[PBEsol ΔSCF on r2SCAN+rVV10 geometries] (111)-oriented CoSi2 with a bare surface ending in the atomic planes Si, Co, Si, surface Co atom (bonded to 7 Si, and to Se of the adsorbate; 0.5 Å below the adsorbate-free surface's top heavy atom) beside reacted H2Se (split into HSe (on Co and Si) and H (on Co)), coverage 0.91 per nm² (remark: its lab check passed, but had no case like this; other products may be lower): core-level Co 2p3/2 binding-energy shift (relative to the substrate's own line) = -0.19 eV
[PBEsol ΔSCF on r2SCAN+rVV10 geometries] bare Co(0001), surface Co atom (bonded to H and 9 Co; level with the adsorbate-free surface's top heavy atom; one of 2 alike) beside reacted Si2H6 (split into H4Si2 (on Co) and 2 × H (on Co)), coverage 1.19 per nm² (remark: its lab check passed, but had no case like this; other products may be lower; about the mean of a spin-split line): core-level Co 2p3/2 binding-energy shift (relative to the substrate's own line) = -0.17 eV